- the reaction CH2CH* → CH2* + CH* on Rh(111): harmonic transition-state theory on r2SCAN+rVV10//rev-vdW-DF2 (remark: the same calculation in rev-vdW-DF2 missed its lab check on barriers; the slab's lower magnetic state isn't used) decadic logarithm of the forward rate coefficient in s⁻¹ at 200 °C 3.6, decadic logarithm of the forward rate coefficient in s⁻¹ at 300 °C 5.3, decadic logarithm of the forward rate coefficient in s⁻¹ at 400 °C 6.4, log10 of the reverse rate constant in s⁻¹ at 300 °C, per site at unit coverages 1.2
- the reaction WO2Br2* → WOBr2* + O* on W(110): harmonic transition-state theory on RPBE//rev-vdW-DF2 (remark: a bond is so stretched that an adsorbate may be little more than its pieces; the barrier may be far too high, as the path may not begin at the reactant's lowest pose; no saddle, as the path falls straight to the products; further bonds break past the saddle) decadic logarithm of the forward rate coefficient in s⁻¹ at 200 °C 5.8, decadic logarithm of the forward rate coefficient in s⁻¹ at 300 °C 7.0, decadic logarithm of the forward rate coefficient in s⁻¹ at 400 °C 7.8
- CO2_ad → CO_ad + O_ad on Al-terminated γ-TiAl (110): harmonic transition-state theory on rev-vdW-DF2 (remark: this method missed its lab check on barriers) decadic logarithm of the forward rate coefficient in s⁻¹ at 200 °C 13.0, decadic logarithm of the forward rate coefficient in s⁻¹ at 300 °C 13.0, decadic logarithm of the forward rate coefficient in s⁻¹ at 400 °C 13.1, log10 of the reverse rate constant in s⁻¹ at 300 °C, per site at unit coverages -2.5, log10 of the probability of reaction per surface impingement from the gas at 300 °C 0.0
- formation of 2 CH2* from C2H4* on the Si termination of TiSi(210) (cell axes ordered b < c < a): harmonic transition-state theory on optB88-vdW//rev-vdW-DF2 (remark: the same calculation in rev-vdW-DF2 missed its lab check on barriers) decadic logarithm of the forward rate coefficient in s⁻¹ at 200 °C 1.3, decadic logarithm of the forward rate coefficient in s⁻¹ at 300 °C 3.3, decadic logarithm of the forward rate coefficient in s⁻¹ at 400 °C 4.7, log10 of the reverse rate constant in s⁻¹ at 300 °C, per site at unit coverages -0.1, log10 of the probability of reaction per surface impingement from the gas at 300 °C -7.2
- the reaction Al(C2H5)3* + ScI3* → Al(C2H5)3I* + ScI2* on Al/Sc-terminated Al3Sc(111): harmonic transition-state theory on r2SCAN+rVV10//rev-vdW-DF2 (remark: the same calculation in rev-vdW-DF2 missed its lab check on barriers) log10 of the site-normalized forward rate constant in s⁻¹ at unit coverages, 200 °C -2.2, log10 of the site-normalized forward rate constant in s⁻¹ at unit coverages, 300 °C 0.5, log10 of the site-normalized forward rate constant in s⁻¹ at unit coverages, 400 °C 2.3, log10 of the reverse rate constant in s⁻¹ at 300 °C, per site at unit coverages 9.5
- the reaction Ni(acac)2* → Ni(CH3C(O)CHC(CH2)O)(acac)* + H* on Ni/Si-terminated NiSi(111) precovered with 2.6 Si per nm², 1.54 nm² cell, acac: acetylacetonate: harmonic transition-state theory on optB88-vdW//rev-vdW-DF2 (remark: the same calculation in rev-vdW-DF2 missed its lab check on clean surfaces' barriers; may be too fast, as any rise to the separated fragments isn't counted) decadic logarithm of the forward rate coefficient in s⁻¹ at 200 °C -0.1, decadic logarithm of the forward rate coefficient in s⁻¹ at 300 °C 2.1, decadic logarithm of the forward rate coefficient in s⁻¹ at 400 °C 3.7, log10 of the probability of reaction per surface impingement from the gas at 300 °C -1.6
- the reaction CoCl2* + H* → CoCl* + HCl* on Al/Co-terminated CoAl(110): harmonic transition-state theory on RPBE//rev-vdW-DF2 (remark: the program warned about an electronic state) log10 of the site-normalized forward rate constant in s⁻¹ at unit coverages, 200 °C -3.1, log10 of the site-normalized forward rate constant in s⁻¹ at unit coverages, 300 °C 0.0, log10 of the site-normalized forward rate constant in s⁻¹ at unit coverages, 400 °C 2.1, log10 of the reverse rate constant in s⁻¹ at 300 °C, per site at unit coverages 5.3
- the reaction N2H4* → 2 NH2* on Mo(110) precovered with 1.7 (Cp) per nm², 1.75 nm² cell: harmonic transition-state theory on rev-vdW-DF2 (remark: this method missed its lab check on clean surfaces' barriers) decadic logarithm of the forward rate coefficient in s⁻¹ at 200 °C 11.7, decadic logarithm of the forward rate coefficient in s⁻¹ at 300 °C 12.0, decadic logarithm of the forward rate coefficient in s⁻¹ at 400 °C 12.3, log10 of the reverse rate constant in s⁻¹ at 300 °C, per site at unit coverages -13.2
- reaction Ti(C6H6)2* → Ti(cyclo[CCHCHCHCHCH])(C6H6)* + H* on Al-terminated Al3Ti(110): harmonic transition-state theory on RPBE//rev-vdW-DF2 (remark: the barrier may be too low, as DFT didn't follow the whole path; the reactant is unbound in this method, so this means little) decadic logarithm of the forward rate coefficient in s⁻¹ at 200 °C 5.2, decadic logarithm of the forward rate coefficient in s⁻¹ at 300 °C 6.4, decadic logarithm of the forward rate coefficient in s⁻¹ at 400 °C 7.3
- Al(acac)I* dissociation to AlI* and acac* on Al/Ir-terminated IrAl(110), acac: acetylacetonate: harmonic transition-state theory on RPBE//rev-vdW-DF2 (remark: DFT didn't follow the whole path) decadic logarithm of the forward rate coefficient in s⁻¹ at 200 °C -0.5, decadic logarithm of the forward rate coefficient in s⁻¹ at 300 °C 1.9, decadic logarithm of the forward rate coefficient in s⁻¹ at 400 °C 3.6, log10 of the reverse rate constant in s⁻¹ at 300 °C, per site at unit coverages 7.4
- dissociation of adsorbed CH3C(CH2)CH3 into CH3C(CH2)CH2* and H* on Al-terminated RuAl(100): harmonic transition-state theory on RPBE//rev-vdW-DF2 decadic logarithm of the forward rate coefficient in s⁻¹ at 200 °C 2.3, decadic logarithm of the forward rate coefficient in s⁻¹ at 300 °C 4.2, decadic logarithm of the forward rate coefficient in s⁻¹ at 400 °C 5.5, log10 of the reverse rate constant in s⁻¹ at 300 °C, per site at unit coverages 1.2, log10 of the probability of reaction per surface impingement from the gas at 300 °C -13.1
- *RuF4 → *RuF3 + *F over Ru(0001): harmonic transition-state theory on r2SCAN+rVV10//rev-vdW-DF2 (remark: the same calculation in rev-vdW-DF2 missed its lab check on barriers) decadic logarithm of the forward rate coefficient in s⁻¹ at 200 °C 9.4, decadic logarithm of the forward rate coefficient in s⁻¹ at 300 °C 9.9, decadic logarithm of the forward rate coefficient in s⁻¹ at 400 °C 10.3, log10 of the reverse rate constant in s⁻¹ at 300 °C, per site at unit coverages 6.4